Simulation summary

When O substituting for N (site 4 of 4) in Ga5AlN4P2 (P3m1) (25% O) is calculated with PBE, the mean density of states in a window of roughly ±0.4 eV centred on E_F is 0.125 states/eV per atom.
We ran PBEsol on C-site F in TiHf2CN2 (P3m1) (1/4 substitution) and found that its mean density of states in a window of roughly ±0.4 eV centred on E_F is 0.334 states/eV per atom.